Calculated properties

Ir-Ni-Cu compound IrNiCu (P3m1) | GGA-PBEsol | net moment: 0.2 μB per atom
L12 CuNi₃(111) surface, t_film = 10.1 Å | WC | net moment: 0.4 μB per atom